| compound | symmetry | system | lab value | functional | remark | result |
|---|---|---|---|---|---|---|
| Y2O2S (yttrium oxide sulfide) | #71 | - | - | DFT (r2SCAN) | - | magnetic moment 0.00 μB/atom |
| Al7InLu8O24 | #2 | - | - | DFT (r2SCAN) | - | cell volume per atom 10.3 A^3/atom |
| CaGa6Ni4(10-10) slab | #187 | spin polarisation off | - | DFT (r2SCAN) | - | surface formation energy 1.21 J/m2 |
| NaAg3Ti2O6 | C2/m | - | - | hybrid DFT (HSE06) | - | cell volume per atom 12.9 A^3/atom |
| Al2As4GeZn | #36 | - | - | DFT (r2SCAN) | - | K_0 72 GPa |
| IrLaSi3(110) slab | #107 | - | - | DFT (r2SCAN) | - | WF 4.01 eV |
| Al2S3 (aluminium sulphide) | #167 | - | Al2S3 (P61): formation enthalpy = -724 kJ/mol, or -1.501 eV/atom (single crystal, 298 K) | HSE06+D3 | - | E_form -1.25 eV/atom |
| RhRuScTe2Zr(10-1) slab | #11 | - | - | DFT (r2SCAN) | on the Te side of (10−1), C next to Rh and Sc, H to Rh | CH4 dissociation barrier relative to the adsorbed molecule at the r2SCAN level 0.77 eV; kinetic barrier to dissociative adsorption of CH4 gas with the r2SCAN meta-GGA 0.47 eV; E_TS(CH4 dissociation, r²SCAN) 0.47 eV |
| ZnBeS2 | Pna21 | - | - | DFT (r2SCAN) | - | ρ 3.42 g/cm³; E_hull (compound itself excluded from the hull) 14 meV atom⁻¹; cohesive energy (E_coh) 3.88 eV/atom |
| Ca2CdS4Sr | #65 | - | - | DFT (r2SCAN) | - | ρ 3.62 g/cm³; E_hull (compound itself excluded from the hull) 49 meV atom⁻¹; cohesive energy (E_coh) 4.36 eV/atom |
| NiAl3Si2O10 | Pca21 | - | - | DFT (r2SCAN) | - | shear modulus 78 GPa; E 202 GPa |
| Li8Mg3Zn3S10 | Pmm2 | - | - | hybrid DFT (HSE06) | - | calculated lowest direct bandgap 3.96 eV |
| FLaTe | #129 | - | - | r²SCAN+rVV10 | - | cell volume per atom 23.3 A^3/atom |
| B2GeHf2 | #187 | - | - | DFT (r2SCAN) | - | ρ 11.15 g/cm³; cohesive energy (E_coh) 6.65 eV/atom; density of states at the Fermi level 0.19 per eV per atom |
| Fe2Rb2Te4Zn | #72 | - | - | r²SCAN+rVV10 | - | E_form -0.63 eV/atom |
| Sr6Mn2TiGe3O18 | Cmmm | - | - | hybrid DFT (HSE06) | - | calculated E_gap 2.27 eV |